Simulation summary

## ZrCl4 adsorbed on fluorinated rutile GeO2(110), with 5.6 terminal F and 5.6 bridging F per nm², coverage 0.93 per nm², intact
r2SCAN+rVV10 results
deformation energy of the surface: 0.06 eV
energy cost of distorting the adsorbate from its free geometry to its adsorbed geometry: 0.31 eV
interaction energy (E$_{int}$) of the distorted fragments, adsorbate and surface: -0.97 eV
nonlocal vdW term of the adsorption energy: -0.40 eV
change in zero-point energy upon adsorption: 0.02 eV
top harmonic vibrational wavenumber of the adsorbate: 413 1/cm